Simulation summary

Task: estimate the PBEsol ΔSCF on r²SCAN+rVV10 geometries result for an S atom (bonded to C, and to Ir of the surface) of intact adsorbed COS on Ir(111)-(2×2)-O (θ = 1/4, fcc sites) (coverage 0.98 per nm²) (remark: not checked against measurements; at best metastable, as a reacted form is lower).
Answer: S 2p3/2 binding energy plus the adsorbate-free surface's work function minus the 2p3/2 binding energy of S bonded to C in gaseous COS -3.59 eV

Task: estimate the r²SCAN ΔSCF on r²SCAN+rVV10 geometries result for an S atom (in O2S; bonded to 2 O, and to O of the surface) of reacted SO2 (inserted into a surface Si-O bond) on amorphous SiO2 bearing 4.1 OH groups per square nanometer (coverage 0.69 per nm²) (remark: not checked against measurements; one small patch, and a learned potential made the glass; the surface is metastable, as it has a lower form; other products may be lower).
Answer: S 2p3/2 core-level shift with respect to S bound to 2 O atoms in gaseous SO2 -0.62 eV, initial-state S 2p3/2 chemical shift referenced to S bonded to 2 O atoms in the free SO2 molecule 0.91 eV and final-state term of ΔBE(S 2p3/2) vs. gas-phase SO2 (reference S bonded to 2 O) -1.53 eV

Q: What does PBEsol ΔSCF on r²SCAN+rVV10 geometries give for an S atom (in C2H5S; bonded to C, and to Si of the surface) of reacted EtSH (split into C2H5S (on Si) and H (on Si)) on bare Si(100) slab with p(2×2) dimer buckling (coverage 0.85 per nm²) (remark: not checked against measurements; other products may be lower)?
A: The S 2p3/2 core-level shift relative to S bonded to H and C in gas-phase ethanethiol is -2.03 eV.

Q: What does RPBE ΔSCF on r²SCAN+rVV10 geometries give for an S atom (bonded to 3 Ru of the surface) of reacted COS (split into CO (on Ru) and S (on Ru)) on bare Ru(0001) surface (coverage 0.99 per nm²) (remark: not checked against measurements; other products may be lower)?
A: The S 2p3/2 binding energy plus the adsorbate-free surface's work function minus the 2p3/2 binding energy of S bonded to C in gaseous COS is -4.12 eV.